Computed values

At the optB88-vdW//rev-vdW-DF2 level, the bond scission of adsorbed CH<sub>3</sub>C(C)CCH<sub>2</sub> that gives CH<sub>3</sub>C(C)CCH* and H* on ruthenium (0001) (remark: the same calculation in rev-vdW-DF2 missed its lab check) shows an E<sub>TS</sub> − E<sub>IS</sub>, with the adsorbed reactant as initial state of 0.48 eV.